DFT results

Within PBEsol on HSE06 geometries, a nearest-neighbor C_O–C_O pair in α-Al₂O₃ (charge 0, spin 1, about C1 symmetry, nucleus: Al with 5 O at 1.86 to 2.02 Å and 1 C at 2.05 Å, 2.95 Å from the atom with the most spin) (remark: the isotropic part lacks core polarization) is found to have a ²⁷Al isotropic hyperfine coupling constant of 95.9 MHz and a b(²⁷Al) = (A_∥ − A_iso)/2 of 6.09 MHz.